Computed values

| Crystal | Space group | Case | Method | Remark | Result |
|---|---|---|---|---|---|
| tetragonal Hf2Pd2InBi | I-42d | (001) surface, terminated by half a layer of Pd over Hf2InBi, from the bulk band edges | HSE06 | - | VBM depth below vacuum 4.19 eV |
| anatase TiO2 | I41/amd | F on O's site next to N on O's site | r²SCAN | F_O–N_O(+6) has rearranged away from the named sites; F_O–N_O(+6) may not be converged | metastable transition level ε(7+/6+) measured from the VBM -0.27 eV; metastable transition level ε(6+/5+) measured from the VBM 1.36 eV |
| SrCuSb | P63/mmc | Sr vacancy, in the growth that favours it most | r2SCAN+rVV10 with HSE06 band edges | - | formation energy with the Fermi level at midgap 0.53 eV |
| trigonal Cr6CN2 | P-31m | dilute Sn impurity | r²SCAN | it replaces Cr; with a chemical potential of 0.0 eV for the replaced atom | solution energy relative to the elemental solute 3.09 eV |
| K2NiF4-type Ca2SiO4 | I4/mmm | (001) surface, ending in O over Ca, from the bulk band edges | HSE06 | - | VBM depth below vacuum 4.75 eV |
| cubic ZnS | - | Ag–Al defect pair (Ag_{Zn}–Al_{Zn}) | r²SCAN | - | minimum computed energy of the pair at 5.39 Å relative to the pair at its shortest separation (total charge 0) 0.18 eV |
| monoclinic TeO2 | C2/c | interstitial H atom (H_{i}) | r2SCAN+rVV10 with HSE06 band edges | - | transition level ε(1+/0) measured from the VBM 2.63 eV; transition level ε(1+/0) measured down from the CBM 1.14 eV |
| Eu2Cu(SO4)2(TeO3)2 | P-1 | (011) surface, ending in half a plane of O over O, half a plane of S, O, half a plane of O and Eu | r²SCAN | - | γ_surf 0.48 J m-2 |